DFT results

(101)-oriented alpha-cristobalite SiO2 with 4.9 Q3 Si-OH surface sites per nm², gain peak (mostly the O-H stretch of hydrogen-bonded OH bonded to Si; the higher in wavenumber of 2 such) in the infrared difference spectrum (after less before, reacting groups only, field normal to the surface, 20 cm-1 line width) of the step Si-O-H* + HfCl4 → Si-O-HfCl3* + HCl (earlier: SiCl4 binds at O-H and loses Cl as HCl, then H2O replaces the grafted group's Cl with OH, releasing HCl (three times)), lateral cell size 1.6 nm² / r²SCAN+rVV10 (remark: not checked against measurements; the product may have lower forms) / ΔIIR gained per cell (equal-height single line): 52 km/mol
hydroxylated α-Al2O3(1-102), with 4.1 terminal OH and 4.1 bridging OH per nm², gain peak (mostly the umbrella of CH3 bonded to Si) in the infrared difference spectrum (after less before, reacting groups only, field normal to the surface, 20 cm-1 line width) of the step O-H* + SiMe3(NMe2) → O-SiMe3* + HNMe2, 1.2 nm² cell / r²SCAN+rVV10 (remark: not checked against measurements; the product may have lower forms) / ΔIIR gained per cell (equal-height single line): 18 km/mol